According to ωB97M-V//ωB97X-D3(BJ), gaseous Se(tBu)2 (name: bis(tert-butyl)selenium) (remark: the ion is at best metastable) has a Se 4p character of the added electron's orbital in the dissociated anion of 91 %, a C 2p character of the added electron's orbital in the dissociated anion of 4 % and a r<sub>rms</sub> of the excess-electron orbital (fragmented anion) of 1.8 Å.